ZrGe (P6₃/mmc, #194), (10-10) slab, film thickness 6.6 Å by GGA-PBEsol => vacuum work function 4.1 eV
SrGa₂Al₂ (Imm2, #44), (010) slab, film thickness 8.9 Å by GGA-PBE => vacuum work function 3.4 eV
fcc Ru, (111) slab, film thickness 10.9 Å by r²SCAN => vacuum work function 5.0 eV [experiment: Ru (P63/mmc): work function 4.6 eV (metallic Ru on electrode surface)]
FeCo₂, (001)-oriented film, ~8 Å thick ({0001} of the parent hexagonal lattice), outermost Fe replaced by Mn by optB88-vdW => vacuum work function 4.7 eV